Computed values

crystal & space group & system & functional & remark & result \\
\hline
diamond cubic silicon & Fd$\bar{3}$m & substitutional magnesium (MgSi), lowest-energy structure taken separately for each charge & DD-r²SCAN & - & triply degenerate eigenvalue of the elastic dipole tensor (q = -2, E$_F$ = E$_v$, > 0 for dilatation of the crystal) 6.6 eV \\
α-germanium & - & substitutional nitrogen (NGe), lowest-energy structure taken separately for each charge & HSE06 & - & triply degenerate eigenvalue of the elastic dipole tensor (q = +1, E$_F$ = E$_v$, > 0 for dilatation of the crystal) -11.4 eV \\
B2 nickel monoaluminide & - & nickel vacancy defect (VNi) & RPBE & not checked against measurements & diagonal component of the isotropic elastic dipole tensor, P$_{11}$ = P$_{22}$ = P$_{33}$ (positive for lattice expansion) -3.3 eV \\
B2 RuAl & Pm-3m & Re on Ru's site & RPBE & not checked against measurements & diagonal component of the isotropic elastic dipole tensor, P$_{11}$ = P$_{22}$ = P$_{33}$ (positive for lattice expansion) 2.1 eV \\
zinc-blende SiGe & - & copper interstitial (Cu$_\text{i}$), chemically ordered alloy, most stable configuration at every charge state & DD-r²SCAN & not checked against measurements & isotropic elastic dipole in charge state 0 (positive for lattice expansion) 3.7 eV \\
Au & Fm-3m & Ni on Au's site & RPBE & the same calculation in PBEsol missed its lab check & diagonal component of the isotropic elastic dipole tensor, P$_{11}$ = P$_{22}$ = P$_{33}$ (positive for lattice expansion) -5.0 eV \\